Simulation summary

bare, unpassivated (-111) surface of the monoclinic polymorph of ZrO₂, surface Zr atom (bonded to 6 O, and to O of the adsorbate; 1.3 Å below the adsorbate-free surface's top heavy atom) beside intact adsorbed H2O2, at a coverage of 0.75/nm² by r2SCAN on r2SCAN+rVV10 geometries (remark: at best metastable, as a reacted form is lower) -> Bader effective charge of zirconium in the ground state 2.65 e, net Bader charge of the core-ionized zirconium atom, core-hole charge included 2.68 e